First-principles data

RbCuTiTe2Se in P21/m; r²SCAN+rVV10; electrons per atom (filled shells, Te 5s): 1.8; band centre from the Fermi level (filled shells, Te 5s): -11.52 eV; electrons per atom (filled shells, Te 5p): 4.7; band centre from the Fermi level (filled shells, Te 5p): -3.02 eV; electrons per atom (filled shells, Se 4p): 4.7; band centre from the Fermi level (filled shells, Se 4p): -3.45 eV
orthorhombic MnFeAl2 in Cmmm; DFT (r2SCAN); electrons per atom (filled shells, Mn 3d): 5.8; band centre from the Fermi level (filled shells, Mn 3d): -2.42 eV; electrons per atom (filled shells, Fe 3d): 6.8; band centre from the Fermi level (filled shells, Fe 3d): -2.59 eV; electrons per atom (filled shells, Al 3p): 2.5; band centre from the Fermi level (filled shells, Al 3p): -3.86 eV